{"formula": "HfN4NbTi2", "sg": "P2/m", "xc": "r2SCAN meta-GGA", "PDOS(EF) of hafnium 5d orbitals per eV per atom of Hf": 0.29, "PDOS(EF) of titanium 3d orbitals per eV per atom of Ti": 0.79, "PDOS(EF) of niobium 4d orbitals per eV per atom of Nb": 0.85, "PDOS(EF) of nitrogen 2p orbitals per eV per atom of N": 0.12}